Calculated properties

polar orthorhombic (Pca21) HfO2 with Y on 6.25% of the cation sites and compensating vacancies on 1.56% of the O sites, (001) film at +2% biaxial strain, one quasi-random Hf30Y2O63 cell, uniform polarization reversal through the tetragonal structure; r2SCAN+rVV10 (remark: not checked against measurements; the tetragonal structure is no minimum here, so the path may pass by others); polarization reversal barrier 58.3 meV per formula unit; energy difference between the reversed and initial states at fixed dopant positions 16.0 meV per formula unit; half of the polarisation reversal 2P_s along the c-axis 42.2 μC/cm²
W on Ga's site with added H near the interface of amorphous SiO2 on amorphous InGaZnO4, 0.3 Å into the amorphous InGaZnO4 from interface 1; DFT-r2SCAN (remark: one site in one model; shallow levels aren't counted; the passivant doesn't stay bonded at the defect; its depth differs with its charge); equilibrium charge state for E$_F$ = E$_{VBM}$ of a-InGaZnO$_4$ 4 e; stable charge state at the CBM of amorphous InGaZnO$_4$ 3 e
amorphous indium gallium oxide with an atomic In:Ga ratio of 1:5, Ga atom (bonded to 6 O; 2.66 Å from the defect) at interstitial H (charge -1; as a hydroxyl; nearest metals Ga at 2.4 Å, Ga at 2.7 Å, In at 2.7 Å, Ga at 2.8 Å and In at 3.2 Å); LAK on r2SCAN geometries (remark: such values missed their lab check; a learned potential made the glass; it may ionize in a larger cell; metals trap two of the electrons, and in HSE06 such forms are almost never as stable as charge +1); nuclear quadrupole coupling constant C_Q of ⁷¹Ga 30.8 MHz
InGaZnO4 (R3m) with W on 4% of the Ga sites (4.9×10²⁰ cm⁻³), crystal with Ga and Zn in separate layers, periodic array of neutral dopants, at the undoped r2SCAN lattice, site symmetry 3m, no spin-orbit coupling; TASK on r2SCAN geometries (remark: the same calculation in HSE06 missed its lab check; another form is close in energy, and other methods may prefer it); calculated ΔE$_g$ on doping (host-like band edges) 0.006 eV
the reaction Ru(dmpd)2* → Ru(dmpd)* + dmpd* on Ru(10-15) precovered with 5.9 NH per nm², 1.69 nm² cell, dmpd: 2,4-dimethylpentadienyl; harmonic transition-state theory on rev-vdW-DF2 (remark: this method missed its lab check on clean surfaces' barriers; the layer rearranges into a higher form than its reference, and a lower one may exist; the search may have missed a lower arrangement of the layer; may be too fast, as any rise to the separated fragments isn't counted; DFT didn't follow the whole path); log₁₀ of the forward rate constant k$_f$ (s⁻¹) at 200 °C 11.2; log₁₀ of the forward rate constant k$_f$ (s⁻¹) at 300 °C 11.7; log₁₀ of the forward rate constant k$_f$ (s⁻¹) at 400 °C 12.0; log10 of the reactive sticking probability at 300 °C, assuming no blocking by the layer 0.0
clean Si$_{0.5}$Ge$_{0.5}$(100)-p(2×2) with buckled dimers, C atom (in C4H10AlO; bonded to 3 H and Al) of reacted AlMe2(OiPr) (split into C4H10AlO (on Ge and Si) and CH3 (on Si)), adsorbed at an areal density of 0.82/nm²; r2SCAN on r2SCAN+rVV10 geometries (remark: one random arrangement of the alloy; other products may be lower); ground-state Bader charge of C -0.81 e; final-state Bader charge of C, including the core-hole charge -1.44 e; increase in the adsorbate's Bader electron population with the core hole (an overestimate of the charge transfer) 0.31
the reaction Ir(cod)(Cp)* → Ir(cyclo[CCHCHCHCH])(cod)* + H* on Ir(111) precovered with 1.2 (Cp) per nm², 1.61 nm² cell, cod: 1,5-cyclooctadiene; r2SCAN+rVV10//rev-vdW-DF2 (remark: the same calculation in rev-vdW-DF2 missed its lab check on clean surfaces' barriers; any barrier to entering the layer is left out); apparent activation barrier, referenced to the gas-phase reactant -1.16 eV
diamond cubic Si (Fd-3m), Te on Si's site next to Te on Si's site, charge +1, spin 1/2, about C3v symmetry, nucleus: Si with 4 Si at 2.36 Å, 4.48 Å from the atom with the most spin, mean of 3 alike; PBEsol on HSE06 geometries (remark: probably depends on the cell's size; the isotropic part lacks core polarization); isotropic part of the ²⁹Si hyperfine tensor -21.1 MHz; anisotropic ²⁹Si hyperfine constant b (A∥ = a + 2b) 0.08 MHz